Simulation summary

HSE06 hybrid DFT predicts that ScAgCr2O8 (I-4m2) (at 8 GPa) has a change in volume of -6.391 %.
DFT (PBEsol) gives TiP-type HfAs (+2% isotropic strain within the (0001) plane) a volume of 19.8 Å³ per atom.
DFT-LDA gives InIrF6 (R-3) an energy of formation of -2.12 eV per atom.
HSE06 hybrid DFT gives FePt2Ni (P4/mmm) (+0.75% isotropic strain within the (001) plane) a net moment of 1.42 μB per atom.